a collision-limit estimate on PBE0-D3(BJ) with Lindemann falloff predicts that the gas-phase reaction CH3CH(CH3)NHCCH → CH3CHNHCCH + CH3 (remark: not checked against measurements) has a log10(k_max / s⁻¹) at 300 °C in 100 Pa N2, with k_max an upper bound on the rate constant of -11.0. a collision-limit estimate on PBE0-D3(BJ) with Lindemann falloff predicts that the gas-phase reaction Al(CH3CH(CH2)CH3)2Br → Al(CH3CH(CH2)CH3)2 + Br (remark: not checked against measurements) has a log10(k_max / s⁻¹) at 300 °C in 100 Pa N2, with k_max an upper bound on the rate constant of -23.1. a collision-limit estimate on ωB97M-V//PBE0-D3(BJ) with Lindemann falloff predicts that the gas-phase reaction BHBr2 → BBr2 + H (remark: not checked against measurements) has a log10(k_max / s⁻¹) at 300 °C in 100 Pa N2, with k_max an upper bound on the rate constant of -27.1. a collision-limit estimate on PBE0-D3(BJ) with Lindemann falloff predicts that the gas-phase reaction Nb((CH3)3CN)(N(CH3)2)3 → Nb(N(CH3)2)3 + (CH3)3CN (remark: not checked against measurements; a species has a lower, rearranged form) has a log10(k_max / s⁻¹) at 300 °C in 100 Pa N2, with k_max an upper bound on the rate constant of -27.3. a collision-limit estimate on PBE0-D3(BJ) with Lindemann falloff predicts that the gas-phase reaction HN(CH3)2 → CH3NHCH2 + H (remark: not checked against measurements) has a log10(k_max / s⁻¹) at 300 °C in 100 Pa N2, with k_max an upper bound on the rate constant of -16.2. a collision-limit estimate on PBE0-D3(BJ) with Lindemann falloff gives the gas-phase reaction SiI3CH2CHCH2 → SiI2CH2CHCH2 + I (remark: not checked against measurements) a log10(k_max / s⁻¹) at 300 °C in 100 Pa N2, with k_max an upper bound on the rate constant of -9.0. a collision-limit estimate on r2SCAN-D4//PBE0-D3(BJ) with Lindemann falloff gives the gas-phase reaction CH3C(O)CHCO → CH3C(CH)O + CO (remark: not checked against measurements; a ground state's spin is unsure; the products need a change of spin) a log10(k_max / s⁻¹) at 300 °C in 100 Pa N2, with k_max an upper bound on the rate constant of -11.9. a collision-limit estimate on PBE0-D3(BJ) with Lindemann falloff gives the gas-phase reaction cyclo[C(CHCH3)CHCHCHCH] → cyclo[C(CHCH2)CHCHCHCH] + H (remark: not checked against measurements) a log10(k_max / s⁻¹) at 300 °C in 100 Pa N2, with k_max an upper bound on the rate constant of -12.5. a collision-limit estimate on ωB97M-V//PBE0-D3(BJ) with Lindemann falloff gives the gas-phase reaction AlH2(CH3) → AlH2 + CH3 (remark: not checked against measurements) a log10(k_max / s⁻¹) at 300 °C in 100 Pa N2, with k_max an upper bound on the rate constant of -15.5. a collision-limit estimate on ωB97M(2)//PBE0-D3(BJ) with Lindemann falloff gives the gas-phase reaction Al(Me-amd)(C2H5)2 → Al(Me-amd)(C2H5) + C2H5 (Me-amd: N,N'-dimethylacetamidinate) (remark: not checked against measurements) a log10(k_max / s⁻¹) at 300 °C in 100 Pa N2, with k_max an upper bound on the rate constant of -10.6. a collision-limit estimate on CCSD(T)//PBE0-D3(BJ) with Lindemann falloff predicts that the gas-phase reaction MoOBr4 → MoBr4 + O (remark: not checked against measurements) has a log10(k_max / s⁻¹) at 300 °C in 100 Pa N2, with k_max an upper bound on the rate constant of -23.7. a collision-limit estimate on PBE0-D3(BJ) with Lindemann falloff gives the gas-phase reaction AlH(CH3)F → Al(CH3)F + H (remark: not checked against measurements) a log10(k_max / s⁻¹) at 300 °C in 100 Pa N2, with k_max an upper bound on the rate constant of -14.1.